Relaxed structures from a DFT study of N at the coincidence interface of Cu(111) with Ti(0001)

They can include metastable forms and reference structures, such as a clean host or a free molecule. Learned potentials proposed many of the starting structures, and made any amorphous part.

A slab (Cu84NTi36, net moment 8 μB), relaxed in r2SCAN with the first 21 atoms held:
121
Lattice="7.5846 4.379 0 -7.5846 4.379 0 0 0 34.55" pbc="T T F"
Ti -0.796 1.485 13.37
Ti -3.325 2.944 13.371
Ti 1.732 2.944 13.371
Ti -5.853 4.404 13.387
Ti -0.796 4.404 13.387
Ti 4.26 4.404 13.387
Ti -3.324 5.863 13.37
Ti 1.732 5.863 13.37
Ti -0.796 7.323 13.371
Cu -2.06 2.221 15.617
Cu 0.474 2.211 15.617
Cu 2.997 2.221 15.617
Cu -3.33 4.401 15.617
Cu 1.726 4.401 15.617
Cu 6.783 4.401 15.617
Cu -2.054 6.59 15.617
Cu 0.468 6.6 15.617
Cu 3.002 6.59 15.617
Cu -5.853 4.404 15.825
Cu -0.796 4.404 15.825
Cu 4.26 4.404 15.825
N -0.795 1.484 6.028
Ti 0.129 3.079 6.394
Ti 4.945 5.868 6.397
Ti 0.123 8.643 6.401
Ti -4.983 2.984 6.484
Ti 2.597 4.361 6.495
Ti -0.001 5.867 6.487
Ti -2.503 4.428 6.599
Ti -4.978 5.87 6.593
Ti -2.491 7.293 6.59
Ti -0.796 1.489 8.573
Ti 1.732 5.869 8.642
Ti -3.325 2.921 8.74
Ti 1.71 2.951 8.741
Ti -5.864 4.395 8.727
Ti -0.777 4.392 8.728
Ti 4.266 4.421 8.728
Ti -0.783 7.332 8.74
Ti -3.325 5.869 8.773
Ti 0.052 0.059 11.114
Ti -2.453 1.461 11.114
Ti -5.031 2.948 11.139
Ti 0.014 2.93 11.114
Ti 2.591 4.419 11.14
Ti 0.054 5.84 11.14
Ti 5.087 2.953 11.167
Ti -2.463 4.412 11.166
Ti -5.01 5.842 11.167
Cu -0.792 1.486 17.743
Cu -3.32 5.865 17.743
Cu 1.736 5.865 17.742
Cu 1.736 1.506 17.785
Cu -4.569 3.666 17.784
Cu -2.073 3.666 17.786
Cu 0.488 3.666 17.785
Cu 2.983 3.667 17.786
Cu 5.544 3.666 17.784
Cu -0.792 5.885 17.785
Cu 4.264 5.884 17.785
Cu 0.455 8.046 17.786
Cu 0.47 0.758 19.836
Cu -0.792 2.943 19.836
Cu 4.264 2.943 19.836
Cu -4.583 5.137 19.836
Cu -2.058 5.137 19.836
Cu 0.474 5.137 19.836
Cu 2.998 5.137 19.836
Cu 5.53 5.137 19.836
Cu 1.736 7.322 19.836
Cu -3.321 2.947 19.854
Cu 1.736 2.947 19.854
Cu -0.792 7.326 19.854
Cu -2.056 2.216 21.907
Cu 0.47 2.216 21.907
Cu 3.001 2.216 21.907
Cu -5.849 4.405 21.902
Cu -3.321 4.407 21.907
Cu -0.793 4.406 21.902
Cu 1.735 4.407 21.907
Cu 4.264 4.406 21.902
Cu 6.792 4.407 21.907
Cu -2.058 6.595 21.907
Cu 0.472 6.595 21.907
Cu 2.998 6.595 21.907
Cu -0.79 1.488 23.973
Cu 1.738 1.488 23.971
Cu -4.582 3.678 23.971
Cu -2.054 3.678 23.971
Cu 0.474 3.678 23.971
Cu 3.002 3.678 23.971
Cu 5.53 3.678 23.971
Cu -3.318 5.867 23.973
Cu -0.79 5.867 23.971
Cu 1.739 5.867 23.973
Cu 4.266 5.867 23.971
Cu 0.474 8.056 23.971
Cu 0.477 0.76 26.031
Cu -3.315 2.949 26.031
Cu -0.787 2.95 26.031
Cu 1.741 2.949 26.031
Cu 4.269 2.949 26.031
Cu -4.579 5.139 26.031
Cu -2.051 5.139 26.031
Cu 0.477 5.139 26.031
Cu 3.005 5.139 26.031
Cu 5.533 5.139 26.031
Cu -0.787 7.328 26.031
Cu 1.741 7.328 26.031
Cu -2.051 2.219 28.073
Cu 0.477 2.219 28.073
Cu 3.005 2.219 28.073
Cu -5.844 4.409 28.073
Cu -3.315 4.409 28.073
Cu -0.787 4.409 28.073
Cu 1.741 4.409 28.073
Cu 4.269 4.409 28.073
Cu 6.797 4.409 28.073
Cu -2.051 6.598 28.073
Cu 0.477 6.598 28.073
Cu 3.005 6.598 28.073

A slab (Cu84NTi36, net moment 7.8 μB), relaxed in r2SCAN with the first 21 atoms held:
121
Lattice="7.5846 4.379 0 -7.5846 4.379 0 0 0 34.55" pbc="T T F"
Ti -0.796 1.485 13.37
Ti -3.325 2.944 13.371
Ti 1.732 2.944 13.371
Ti -5.853 4.404 13.387
Ti -0.796 4.404 13.387
Ti 4.26 4.404 13.387
Ti -3.324 5.863 13.37
Ti 1.732 5.863 13.37
Ti -0.796 7.323 13.371
Cu -2.06 2.221 15.617
Cu 0.474 2.211 15.617
Cu 2.997 2.221 15.617
Cu -3.33 4.401 15.617
Cu 1.726 4.401 15.617
Cu 6.783 4.401 15.617
Cu -2.054 6.59 15.617
Cu 0.468 6.6 15.617
Cu 3.002 6.59 15.617
Cu -5.853 4.404 15.825
Cu -0.796 4.404 15.825
Cu 4.26 4.404 15.825
N 1.735 2.945 5.809
Ti -0.059 2.94 6.39
Ti 2.627 4.5 6.4
Ti -4.954 5.77 6.394
Ti -2.465 1.462 6.483
Ti -5.036 2.941 6.479
Ti -2.469 4.428 6.493
Ti -7.563 4.367 6.583
Ti 0.03 5.903 6.575
Ti -2.439 7.318 6.57
Ti -0.795 1.512 8.716
Ti -3.328 2.94 8.659
Ti 1.729 2.941 8.73
Ti -5.831 4.414 8.708
Ti -0.788 4.38 8.708
Ti 4.247 4.409 8.708
Ti -3.345 5.858 8.716
Ti 1.748 5.856 8.716
Ti -0.802 7.318 8.768
Ti -2.498 1.475 11.141
Ti 2.548 1.495 11.12
Ti -5.008 2.963 11.14
Ti 0.072 2.962 11.119
Ti -2.465 4.392 11.141
Ti 2.579 4.373 11.119
Ti 5.093 2.96 11.157
Ti -7.517 4.403 11.156
Ti 0.037 5.844 11.157
Cu -0.792 1.486 17.744
Cu -3.32 5.865 17.744
Cu 1.736 5.865 17.744
Cu 1.736 1.505 17.785
Cu -4.569 3.666 17.784
Cu -2.073 3.667 17.786
Cu 0.487 3.666 17.785
Cu 2.983 3.667 17.786
Cu 5.544 3.666 17.784
Cu -0.793 5.885 17.785
Cu 4.264 5.885 17.785
Cu 0.455 8.045 17.786
Cu 0.47 0.758 19.836
Cu -0.792 2.943 19.836
Cu 4.265 2.943 19.836
Cu -4.582 5.137 19.836
Cu -2.058 5.137 19.836
Cu 0.474 5.137 19.836
Cu 2.998 5.137 19.836
Cu 5.53 5.137 19.836
Cu 1.736 7.322 19.836
Cu -3.321 2.947 19.854
Cu 1.736 2.947 19.853
Cu -0.792 7.326 19.854
Cu -2.056 2.215 21.907
Cu 0.47 2.216 21.906
Cu 3.001 2.216 21.907
Cu -5.849 4.406 21.902
Cu -3.321 4.407 21.907
Cu -0.793 4.405 21.902
Cu 1.735 4.407 21.907
Cu 4.264 4.405 21.902
Cu 6.792 4.407 21.907
Cu -2.058 6.595 21.907
Cu 0.473 6.594 21.907
Cu 2.998 6.595 21.907
Cu -0.79 1.488 23.973
Cu 1.738 1.488 23.971
Cu -4.582 3.678 23.971
Cu -2.054 3.678 23.971
Cu 0.474 3.678 23.971
Cu 3.002 3.678 23.971
Cu 5.53 3.678 23.971
Cu -3.318 5.867 23.973
Cu -0.79 5.867 23.971
Cu 1.738 5.867 23.973
Cu 4.266 5.867 23.971
Cu 0.474 8.056 23.971
Cu 0.477 0.76 26.031
Cu -3.315 2.949 26.031
Cu -0.787 2.949 26.031
Cu 1.741 2.949 26.03
Cu 4.269 2.95 26.031
Cu -4.579 5.139 26.031
Cu -2.051 5.139 26.031
Cu 0.477 5.139 26.031
Cu 3.005 5.139 26.031
Cu 5.534 5.139 26.031
Cu -0.787 7.328 26.03
Cu 1.741 7.328 26.031
Cu -2.051 2.219 28.073
Cu 0.477 2.219 28.073
Cu 3.005 2.219 28.073
Cu -5.844 4.409 28.072
Cu -3.315 4.409 28.073
Cu -0.787 4.409 28.072
Cu 1.741 4.409 28.073
Cu 4.269 4.409 28.073
Cu 6.797 4.409 28.073
Cu -2.051 6.598 28.073
Cu 0.477 6.598 28.073
Cu 3.005 6.598 28.073

A slab (Cu84NTi36, net moment 9.8 μB), relaxed in r2SCAN with the first 21 atoms held:
121
Lattice="7.5846 4.379 0 -7.5846 4.379 0 0 0 34.55" pbc="T T F"
Ti -0.796 1.485 13.37
Ti -3.325 2.944 13.371
Ti 1.732 2.944 13.371
Ti -5.853 4.404 13.387
Ti -0.796 4.404 13.387
Ti 4.26 4.404 13.387
Ti -3.324 5.863 13.37
Ti 1.732 5.863 13.37
Ti -0.796 7.323 13.371
Cu -2.06 2.221 15.617
Cu 0.474 2.211 15.617
Cu 2.997 2.221 15.617
Cu -3.33 4.401 15.617
Cu 1.726 4.401 15.617
Cu 6.783 4.401 15.617
Cu -2.054 6.59 15.617
Cu 0.468 6.6 15.617
Cu 3.002 6.59 15.617
Cu -5.853 4.404 15.825
Cu -0.796 4.404 15.825
Cu 4.26 4.404 15.825
Ti 0.042 0.025 6.497
Ti -2.482 1.488 6.496
Ti 2.575 1.488 6.497
Ti -5.01 2.942 6.492
Ti 0.047 2.942 6.492
Ti -2.487 4.404 6.497
Ti 2.57 4.404 6.497
Ti 0.047 5.867 6.496
Ti -2.481 7.32 6.493
Ti -0.797 1.487 8.696
Ti -3.328 2.944 8.697
Ti 1.729 2.945 8.697
Ti -5.853 4.402 8.691
Ti -0.796 4.403 8.691
Ti 4.261 4.403 8.691
Ti -3.325 5.866 8.697
Ti 1.732 5.866 8.697
Ti -0.799 7.323 8.697
Ti -2.492 1.468 11.146
Ti -5.019 2.959 11.145
Ti 0.037 2.96 11.145
Ti 5.094 2.959 11.146
Ti -7.52 4.403 11.146
Ti -2.464 4.402 11.146
Ti 2.593 4.402 11.146
Ti -5.02 5.846 11.146
Ti 0.037 5.846 11.145
Cu -0.792 1.485 17.743
Cu -3.322 5.866 17.743
Cu 1.736 5.865 17.742
Cu 1.735 1.506 17.781
Cu -4.57 3.666 17.785
Cu -2.074 3.666 17.785
Cu 0.488 3.666 17.785
Cu 2.983 3.667 17.788
Cu 5.544 3.665 17.781
Cu -0.792 5.885 17.786
Cu 4.263 5.883 17.785
Cu 0.455 8.045 17.789
Cu 0.471 0.759 19.837
Cu -0.792 2.943 19.833
Cu 4.266 2.944 19.837
Cu -4.584 5.137 19.834
Cu -2.059 5.137 19.833
Cu 0.474 5.137 19.834
Cu 2.996 5.137 19.837
Cu 5.529 5.136 19.834
Cu 1.735 7.321 19.837
Cu -3.323 2.946 19.851
Cu 1.736 2.945 19.855
Cu -0.794 7.327 19.855
Cu -2.055 2.217 21.903
Cu 0.471 2.216 21.908
Cu 3.005 2.215 21.907
Cu -5.845 4.403 21.903
Cu -3.32 4.407 21.903
Cu -0.793 4.406 21.898
Cu 1.732 4.405 21.907
Cu 4.263 4.41 21.903
Cu 6.793 4.412 21.906
Cu -2.058 6.595 21.907
Cu 0.469 6.593 21.908
Cu 2.998 6.595 21.909
Cu -0.794 1.492 23.975
Cu 1.741 1.484 23.966
Cu -4.578 3.678 23.973
Cu -2.055 3.677 23.969
Cu 0.467 3.677 23.974
Cu 3.001 3.676 23.968
Cu 5.529 3.682 23.966
Cu -3.317 5.862 23.975
Cu -0.794 5.861 23.973
Cu 1.733 5.864 23.97
Cu 4.268 5.87 23.973
Cu 0.472 8.056 23.968
Cu 0.468 0.763 26.015
Cu 4.267 2.94 26.015
Cu -3.308 2.954 26.047
Cu -0.798 2.953 26.048
Cu 1.73 2.954 26.014
Cu -4.576 5.137 26.041
Cu -2.054 5.128 26.048
Cu 0.469 5.134 26.041
Cu 3.012 5.144 26.015
Cu 5.533 5.143 26.041
Cu -0.789 7.317 26.014
Cu 1.748 7.332 26.015
Cu 0.494 2.207 28.056
Cu 2.982 2.238 28.052
Cu -5.871 4.418 28.053
Cu 1.764 4.418 28.052
Cu 4.263 4.382 28.053
Cu 6.801 4.381 28.052
Cu -2.054 6.62 28.056
Cu 0.496 6.615 28.052
Cu 2.986 6.587 28.058
Cu -2.05 2.127 28.165
Cu -3.395 4.457 28.165
Cu -0.715 4.451 28.167
N -2.059 3.675 29.118

A slab (Cu84NTi36, net moment 9.8 μB), relaxed in r2SCAN with the first 21 atoms held:
121
Lattice="7.5846 4.379 0 -7.5846 4.379 0 0 0 34.55" pbc="T T F"
Ti -0.796 1.485 13.37
Ti -3.325 2.944 13.371
Ti 1.732 2.944 13.371
Ti -5.853 4.404 13.387
Ti -0.796 4.404 13.387
Ti 4.26 4.404 13.387
Ti -3.324 5.863 13.37
Ti 1.732 5.863 13.37
Ti -0.796 7.323 13.371
Cu -2.06 2.221 15.617
Cu 0.474 2.211 15.617
Cu 2.997 2.221 15.617
Cu -3.33 4.401 15.617
Cu 1.726 4.401 15.617
Cu 6.783 4.401 15.617
Cu -2.054 6.59 15.617
Cu 0.468 6.6 15.617
Cu 3.002 6.59 15.617
Cu -5.853 4.404 15.825
Cu -0.796 4.404 15.825
Cu 4.26 4.404 15.825
Ti 0.043 0.025 6.497
Ti -2.481 1.488 6.496
Ti 2.575 1.488 6.496
Ti -5.009 2.941 6.493
Ti 0.047 2.941 6.493
Ti -2.486 4.404 6.497
Ti 2.57 4.404 6.497
Ti 0.047 5.867 6.497
Ti -2.481 7.321 6.494
Ti -0.797 1.486 8.697
Ti -3.327 2.944 8.697
Ti 1.729 2.944 8.697
Ti -5.852 4.402 8.691
Ti -0.796 4.403 8.691
Ti 4.261 4.403 8.691
Ti -3.325 5.866 8.697
Ti 1.732 5.865 8.697
Ti -0.799 7.323 8.697
Ti -2.491 1.468 11.146
Ti -5.018 2.96 11.146
Ti 0.038 2.959 11.146
Ti 5.094 2.959 11.146
Ti -7.519 4.402 11.146
Ti -2.463 4.402 11.146
Ti 2.594 4.402 11.146
Ti -5.02 5.847 11.146
Ti 0.037 5.847 11.147
Cu -0.793 1.486 17.742
Cu -3.321 5.865 17.745
Cu 1.735 5.864 17.743
Cu 1.735 1.505 17.784
Cu -4.569 3.666 17.784
Cu -2.075 3.667 17.786
Cu 0.487 3.666 17.784
Cu 2.983 3.667 17.787
Cu 5.543 3.666 17.785
Cu -0.794 5.884 17.785
Cu 4.263 5.884 17.785
Cu 0.454 8.045 17.784
Cu 0.469 0.758 19.836
Cu -0.793 2.943 19.834
Cu 4.264 2.943 19.837
Cu -4.584 5.137 19.834
Cu -2.059 5.137 19.838
Cu 0.472 5.137 19.839
Cu 2.997 5.138 19.837
Cu 5.53 5.138 19.834
Cu 1.735 7.322 19.834
Cu -3.322 2.947 19.856
Cu 1.735 2.946 19.852
Cu -0.793 7.325 19.852
Cu -2.052 2.215 21.909
Cu 0.471 2.216 21.907
Cu 2.998 2.215 21.908
Cu -5.849 4.407 21.902
Cu -3.322 4.41 21.905
Cu -0.792 4.405 21.901
Cu 1.736 4.406 21.905
Cu 4.266 4.407 21.901
Cu 6.793 4.408 21.908
Cu -2.056 6.597 21.905
Cu 0.473 6.599 21.909
Cu 2.997 6.596 21.905
Cu -0.788 1.486 23.981
Cu 1.734 1.486 23.98
Cu -4.584 3.678 23.968
Cu -2.053 3.676 23.966
Cu 0.473 3.678 23.968
Cu 2.999 3.678 23.968
Cu 5.529 3.678 23.97
Cu -3.32 5.865 23.97
Cu -0.791 5.869 23.968
Cu 1.737 5.87 23.968
Cu 4.266 5.866 23.967
Cu 0.473 8.06 23.979
Cu -3.307 2.944 26.019
Cu 4.256 2.943 26.02
Cu -0.778 2.952 26.036
Cu 1.728 2.95 26.037
Cu -4.586 5.129 26.037
Cu -2.053 5.14 26.01
Cu 3.004 5.138 26.01
Cu 5.537 5.129 26.038
Cu 0.476 5.151 26.019
Cu -0.795 7.338 26.038
Cu 1.747 7.337 26.035
Cu 0.476 0.76 26.058
Cu -0.79 4.448 28.049
Cu 4.238 4.392 28.05
Cu 3.036 6.579 28.049
Cu -2.062 2.227 28.062
Cu 3.011 2.224 28.065
Cu -3.285 4.392 28.05
Cu 1.74 4.445 28.05
Cu -2.083 6.582 28.05
Cu 0.476 6.587 28.062
Cu 0.471 2.333 28.182
Cu -5.751 4.35 28.18
Cu 6.707 4.359 28.187
N 0.486 0.766 29.097
